Formula & Symmetry & System & Functional & Remark & Result \\
\hline
MoGe & P6/mmm & (10-10) surface, 6.2 Å film & DFT (PBEsol) & - & density of states within about 0.2 eV of the Fermi energy 0.763 states/eV per atom \\
tetragonal SnCuS2 & P4mm, #99 & - & DFT (LDA) & doubtful: the k-mesh, or the interpolation on it, may be too coarse & density of states within about 0.2 eV of the Fermi energy 0.387 states/eV per atom \\
PdNiSi2 & P21 & (100) surface, 13.6 Å film & WC & - & density of states within about 0.2 eV of the Fermi energy 0.359 states/eV per atom \\
tetragonal RhCo2Pt3 & P4/mmm, #123 & - & DFT (PBE) & - & density of states within about 0.2 eV of the Fermi energy 1.339 states/eV per atom; spin polarization around the Fermi energy -17.47 %; highest spin moment of any atom 1.977 μB \\
cubic HfP(001) & Fm-3m, #225 & 15.7-Å-thick slab & WC & - & density of states within about 0.2 eV of the Fermi energy 0.402 states/eV per atom \\
orthorhombic MoCo2B4(100) & Immm, #71 & 6.0-Å-thick slab & DFT (PBE) & - & density of states within about 0.2 eV of the Fermi energy 0.507 states/eV per atom \\
WMoN2 & Pmm2 & - & DFT (r2SCAN) & - & density of states within about 0.2 eV of the Fermi energy 0.516 states/eV per atom \\
orthorhombic Ti2VC3 & Immm, #71 & - & DFT (r2SCAN) & - & density of states within about 0.2 eV of the Fermi energy 0.311 states/eV per atom \\
NbAsP & - & slab model of the (100) surface, roughly 8 angstroms thick, using the ordered phase's crystallographic axes, outermost arsenic atoms replaced by antimony & DFT (r2SCAN) & - & density of states within about 0.2 eV of the Fermi energy 0.420 states/eV per atom \\
tetragonal RuNiAl3 & I4mm, #107 & - & DFT (PBE) & - & density of states within about 0.2 eV of the Fermi energy 0.322 states/eV per atom \\
monoclinic MgPb(100) & C2/m, #12 & 21.9-Å-thick slab & vdW-DF2 & doubtful & density of states within about 0.2 eV of the Fermi energy 0.386 states/eV per atom \\
Al2CS & R3m & (11-20) surface, 3.4 Å film & DFT (PBE) & - & density of states within about 0.2 eV of the Fermi energy 0.505 states/eV per atom \\
tetragonal NbWCr2N2 & P4mm, #99 & - & DFT (PBE) & - & density of states within about 0.2 eV of the Fermi energy 0.399 states/eV per atom \\
InGaAsSb & R3m & - & DFT (LDA) & - & density of states within about 0.2 eV of the Fermi energy 0.097 states/eV per atom \\
tetragonal LaC2(110) & - & 14.0-Å-thick slab & DFT (r2SCAN) & - & density of states within about 0.2 eV of the Fermi energy 0.310 states/eV per atom \\
rhombohedral Hf2NP & R-3m, #166 & - & DFT (PBE) & - & density of states within about 0.2 eV of the Fermi energy 0.223 states/eV per atom; mean Fermi speed 4.436 10⁵ m/s \\